We ran WC on gamma′-AlPt₃ (remark: without LO-TO splitting) and found that its highest zone-center phonon frequency is 218 cm-1.

We ran SevenNet-l3i5 (machine-learned potential) on IrTaO4 (I41md) (remark: without LO-TO splitting) and found that its highest zone-center phonon frequency is 793 cm-1.

We ran GGA-PBEsol on tetragonal NiTa (P4/nmm) (remark: without LO-TO splitting) and found that its highest zone-center phonon frequency is 226 cm-1.

We ran r²SCAN on rhombohedral BiAlZn₂O₆ (R3) (biaxially strained by -3% in the (112̄0) plane, cell otherwise fixed) (remark: without LO-TO splitting) and found that its highest zone-center phonon frequency is 684 cm-1.

We ran HSE on rhombohedral AlAgRu₄Mo₂ (R3̄m) (remark: without LO-TO splitting) and found that its highest zone-center phonon frequency is 374 cm-1.

When hexagonal titanium monosulphide (P6₃/mmc) (+1.5% [112̄0]/[11̄00] shear strain) is calculated with PET-OMat-S (machine-learned potential) (remark: without LO-TO splitting), the highest zone-center phonon frequency is 366 cm-1.

We ran Stillinger-Weber (force field) on CdZn4S3Te2 (R3m) (-0.75% biaxial strain in the (11-20) plane) (remark: without LO-TO splitting) and found that its highest zone-center phonon frequency is 444 cm-1.

When orthorhombic barium aluminum sulfide (Cccm) is calculated with GGA-PBEsol (remark: without LO-TO splitting), the highest zone-center phonon frequency is 509 cm-1.

We ran r²SCAN on orthorhombic AlHf₅ (Cmmm) (remark: without LO-TO splitting) and found that its highest zone-center phonon frequency is 250 cm-1.

When YPd7 (Fm-3m) is calculated with GFN1-xTB (tight binding) (remark: without LO-TO splitting), the highest zone-center phonon frequency is 183 cm-1.

We ran PET-OMAD-S (machine-learned potential) on tetragonal Cu₄HfY (P4/mmm) (remark: without LO-TO splitting) and found that its highest zone-center phonon frequency is 202 cm-1.

When hexagonal GaZnPt (P6̄2m) is calculated with GGA-PBEsol (remark: without LO-TO splitting), the highest zone-center phonon frequency is 231 cm-1.

When tetragonal AlMoNbTa (P4mm) is calculated with MACE-MPA-0 (machine-learned potential) (remark: without LO-TO splitting), the highest zone-center phonon frequency is 274 cm-1.

When MoGeO2 (R-3m) (-3% uniaxial strain along [11-20], other dimensions held) is calculated with r²SCAN (remark: without LO-TO splitting), the highest zone-center phonon frequency is 596 cm-1.

We ran HSE on tetragonal NiLaCa₂Sr (P4/mmm) (under biaxial strain of -0.75% in the (100) plane) (remark: without LO-TO splitting) and found that its highest zone-center phonon frequency is 187 cm-1.

We ran GGA-PBEsol on rhombohedral ordered MgGa₁.₅Al₀.₅O₄ (R3m) (under biaxial strain of -0.75% in the (0001) plane) (remark: without LO-TO splitting) and found that its highest zone-center phonon frequency is 722 cm-1.

We ran GGA-PBEsol on SnGeSi2O8 (P2/m) (remark: without LO-TO splitting) and found that its highest zone-center phonon frequency is 893 cm-1.

We ran rVV10 on hexagonal titanium(IV) telluride (P6₃mc) (under biaxial strain of +3% in the (0001) plane) (remark: without LO-TO splitting) and found that its highest zone-center phonon frequency is 241 cm-1.

We ran GGA-PBEsol on tetragonal Nb₂HfN (P4/nmm) (remark: without LO-TO splitting) and found that its highest zone-center phonon frequency is 556 cm-1.

When orthorhombic titanium trisulphide (Cmcm) (under biaxial strain of -1.5% in the (010) plane) is calculated with PET-MAD-S 1.6+D3(BJ) (machine-learned potential) (remark: without LO-TO splitting), the highest zone-center phonon frequency is 568 cm-1. Measurements on unstrained TiS3 (P21/m) find a highest zone-centre phonon of 559 cm⁻¹ (Ag diatomic S-S stretch, Raman).

We ran r²SCAN on wurtzite magnesium telluride (P6₃mc) (+1.5% [112̄0]/[11̄00] shear strain) (remark: without LO-TO splitting) and found that its highest zone-center phonon frequency is 265 cm-1.

We ran GGA-PBEsol on monoclinic disilver carbonate (P2₁/m) (under biaxial strain of +1.5% in the (010) plane) (remark: without LO-TO splitting) and found that its highest zone-center phonon frequency is 1497 cm-1.

When La3CuSnSe7 (P63) is calculated with PET-MAD-S 1.6+D3(BJ) (machine-learned potential) (remark: without LO-TO splitting), the highest zone-center phonon frequency is 257 cm-1.

When orthorhombic CuGe₂As₃ (Imm2) is calculated with GGA-PBEsol (remark: without LO-TO splitting), the highest zone-center phonon frequency is 272 cm-1.

We ran vdW-DF3-opt1 on tetragonal ordered YSc₀.₅In₀.₅N₂ (P4/mmm) (remark: without LO-TO splitting) and found that its highest zone-center phonon frequency is 493 cm-1.

When orthorhombic ScZn₂NO₂ (Cmc2₁) (keeping the Zn₂GaNO₂ lattice) is calculated with r²SCAN (remark: without LO-TO splitting), the highest zone-center phonon frequency is 668 cm-1.

When orthorhombic sodium metaborate (Cmc2₁) (+3% uniaxial strain parallel to [010]) is calculated with r²SCAN (remark: without LO-TO splitting), the highest zone-center phonon frequency is 1460 cm-1.

We ran GGA-PBEsol on hexagonal In₂ZnIr (P6₃/mmc) (remark: without LO-TO splitting) and found that its highest zone-center phonon frequency is 204 cm-1.

We ran PET-OMAD-S (machine-learned potential) on rhombohedral Ge₉C₅ (R3m) (remark: without LO-TO splitting) and found that its highest zone-center phonon frequency is 932 cm-1.

When rhombohedral YInNa₂I₆ (R3) (keeping the Na₂InBiI₆ lattice) is calculated with PET-OMAD-S (machine-learned potential) (remark: without LO-TO splitting), the highest zone-center phonon frequency is 157 cm-1.

We ran r²SCAN on monoclinic silver plumbite (C2/c) (under biaxial strain of +1.2% in the (010) plane) (remark: without LO-TO splitting) and found that its highest zone-center phonon frequency is 474 cm-1.

We ran PET-MAD-S 1.6 (machine-learned potential) on Na4ZnAs2 (R-3m) (-2.4% biaxial strain in the (0001) plane, other dimensions held) (remark: without LO-TO splitting) and found that its highest zone-center phonon frequency is 345 cm-1.